Simulation summary

According to DFT-r2SCAN, LaLu3Te2SeS (Pm) has a ΔHf of -1.73 eV/atom.

At the r2SCAN+SOC level, tetragonal CaPd2Au4 (I4/mmm) (remark: doubtful: it includes the strain energy of another functional's geometry) shows a ΔHf of -0.46 eV/atom.

At the DFT-r2SCAN level, monoclinic KGeF3 (P21/m) shows a ΔHf of -2.63 eV/atom.

At the DFT-HSE06 level, triclinic ScNaNbVO7 (P1) shows a ΔHf of -2.86 eV/atom.

At the r2SCAN+SOC level, trigonal InAuCuBi (P3m1) (remark: doubtful: it includes the strain energy of another functional's geometry) shows a ΔHf of -0.05 eV/atom.

At the DFT-PBEsol level, tetragonal ThRuSi3 (I4mm) shows a ΔHf of -0.80 eV/atom.

According to r2SCAN+D3(BJ), a sheet of ZrSe2Cl2 (C2/m) (1 layer) has a ΔHf of -1.51 eV/atom.

According to mBEEF, rhombohedral CaAu2Zn2Ga2 (R-3m) (remark: doubtful: it includes the strain energy of another functional's geometry) has a ΔHf of -0.49 eV/atom.

According to MS1, monoclinic TaNb3N5 (Cm) (remark: doubtful: it includes the strain energy of another functional's geometry) has a ΔHf of -1.05 eV/atom.

At the DFT-HSE06 level, tetragonal Zr2TiNbN4 (P4mm) (remark: doubtful: it includes the strain energy of another functional's geometry) shows a ΔHf of -1.60 eV/atom.

According to DFT-r2SCAN, a freestanding sheet of monoclinic PbGe2Br6 (C2/m) (1 layer) (remark: doubtful: it includes the strain energy of another functional's geometry) has a ΔHf of -0.82 eV/atom.

At the HSE06+D3(BJ) level, trigonal HfTi2Se6 (P-31m) (remark: doubtful: it includes the strain energy of another functional's geometry) shows a ΔHf of -1.34 eV/atom.

At the DFT-r2SCAN level, Ta4CN (C2/m) shows a ΔHf of -0.84 eV/atom.

According to DFT-PBEsol, Cu5Co2PtNi6 (Cm) has a ΔHf of 0.05 eV/atom.

At the DFT-r2SCAN level, Ca2LaBiO6 (R-3) shows a ΔHf of -2.58 eV/atom.

At the WC level, ZrRuIn (Cmcm) (remark: doubtful: it includes the strain energy of another functional's geometry) shows a ΔHf of -0.37 eV/atom.